O interstitial in a stack of monoclinic HfO₂(010) between two TiN(001) electrodes with 3.7 more O per nm², embedded 2.3 Å in the electrode at interface 1, 9.4×10¹³ cm⁻²
functional: HSE06 hybrid DFT
remark: one site in one model; the defect moves or rebonds away from this site
Bader partial charge of O: -1.42 e